{"compound": "adsorbate-free Ta(110)", "system": "C atom (bonded to H and 2 C, and to 3 Ta of the surface; one of 2 alike) of intact adsorbed HfCp(NMe2)3, coverage 0.81 per nm²", "method": "PBEsol ΔSCF on r2SCAN+rVV10 geometries", "remark": "not checked against measurements; partly dissociated, with a bond stretched by over 18%", "core-level C 1s binding-energy shift (relative to C bonded to H, 2 C and Hf in gaseous HfCp(NMe2)3, after adding the adsorbate-free surface's work function) [eV]": -0.23}
{"compound": "α-cristobalite SiO2(101) with 4.9 single silanols per nm²", "system": "C atom (in C4H9O2Sb; bonded to 3 H and C; one of 2 alike) of the adsorbed product of the step O-Sb(OEt)2* + H → O-Sb(OEt)(OCHMe)* + H2 (earlier: Sb(OEt)3 binds at O-H and loses OEt as EtOH), coverage 0.61 per nm²", "method": "HSE06 ΔSCF on r2SCAN+rVV10 geometries", "remark": "not checked against measurements; the product may have lower forms; less sure, as electrons probably drifted into a level that the hole pulls down", "core-level C 1s binding-energy shift (relative to C bonded to 3 H and C in gaseous Sb(OEt)3) [eV]": -0.26}
{"compound": "adsorbate-free Rh(111)", "system": "C atom (in a molecule with no bond to the surface; bonded to 3 H and C; one of 3 alike) of intact adsorbed GaEt3, coverage 1.01 per nm²", "method": "r2SCAN ΔSCF on r2SCAN+rVV10 geometries", "remark": "not checked against measurements; at best metastable, as a reacted form is lower; a charge-transfer final state, so the main line may lie higher", "core-level C 1s binding-energy shift (relative to C bonded to 3 H and C in gaseous GaEt3, after adding the adsorbate-free surface's work function) [eV]": -0.77, "final-state (screening) part of the C 1s shift (relative to C bonded to 3 H and C in gaseous GaEt3, after adding the adsorbate-free surface's work function) [eV]": -2.13}
{"compound": "clean anatase TiO2(101)", "system": "C atom (bonded to 3 H and N; one of 2 alike) of intact adsorbed SiMe3(NMe2), coverage 0.86 per nm²", "method": "PBEsol ΔSCF on r2SCAN+rVV10 geometries", "remark": "not checked against measurements", "core-level C 1s binding-energy shift (relative to C bonded to 3 H and N in gaseous SiMe3(NMe2)) [eV]": -0.64}
{"compound": "clean TiN(100)", "system": "C atom (in C4H12NSi; bonded to 3 H and C; one of 2 alike) of the adsorbed product of the step SiH2(NEt2)2 → SiH2(NEt2)* + NEt2*, coverage 0.86 per nm²", "method": "r2SCAN ΔSCF on r2SCAN+rVV10 geometries", "remark": "not checked against measurements; the program warned about the relaxation's electronic state; the product may have lower forms; the hole is probably overscreened in this small cell", "core-level C 1s binding-energy shift (relative to C bonded to 3 H and C in gaseous SiH2(NEt2)2, after adding the adsorbate-free surface's work function) [eV]": -1.23, "final-state (screening) part of the C 1s shift (relative to C bonded to 3 H and C in gaseous SiH2(NEt2)2, after adding the adsorbate-free surface's work function) [eV]": -1.81}
{"compound": "In2O3(111) (bixbyite, clean surface)", "system": "C atom (bonded to O and 2 C, and to O of the surface) of intact adsorbed hexafluoroacetylacetone (enol), coverage 0.56 per nm²", "method": "r2SCAN ΔSCF on r2SCAN+rVV10 geometries", "remark": "not checked against measurements", "core-level C 1s binding-energy shift (relative to C bonded to O and 2 C in gaseous Hhfac, 1.23, 1.43 and 1.54 Å from its heavy neighbours) [eV]": -0.89, "initial-state part of the C 1s shift (relative to C bonded to O and 2 C in gaseous Hhfac, 1.23, 1.43 and 1.54 Å from its heavy neighbours) [eV]": 0.34, "final-state (screening) part of the C 1s shift (relative to C bonded to O and 2 C in gaseous Hhfac, 1.23, 1.43 and 1.54 Å from its heavy neighbours) [eV]": -1.23}
{"compound": "bare Cu(111)", "system": "C atom (bonded to 3 H and N; one of 2 alike) of intact adsorbed Me2NNH2, coverage 1.14 per nm²", "method": "r2SCAN ΔSCF on r2SCAN+rVV10 geometries", "remark": "not checked against measurements; the hole is probably overscreened in this small cell", "core-level C 1s binding-energy shift (relative to C bonded to 3 H and N in gaseous Me2NNH2, a mean over 2 such atoms, after adding the adsorbate-free surface's work function) [eV]": -0.15, "final-state (screening) part of the C 1s shift (relative to C bonded to 3 H and N in gaseous Me2NNH2, a mean over 2 such atoms, after adding the adsorbate-free surface's work function) [eV]": -2.24}
{"compound": "4H-silicon carbide", "space_group": "P6_3mc", "system": "arsenic at the silicon position paired with germanium at the silicon position, 4H polytype, charge +1, on the Si site with 4 C at 1.88 to 1.89 Å and the Si site with 4 C at 1.89 to 1.90 Å, atom: C with 2 Si at 1.89 Å, 1 As at 1.91 Å and 1 Ge at 1.98 Å, 1.9 Å from the defect", "method": "HSE06 ΔSCF on r2SCAN geometries", "remark": "such values missed their lab check", "core-level C 1s binding-energy shift (relative to the same site in the perfect crystal) [eV]": 1.16, "core-level C 1s binding-energy shift (relative to the mean over C's sites in the perfect crystal) [eV]": 1.13}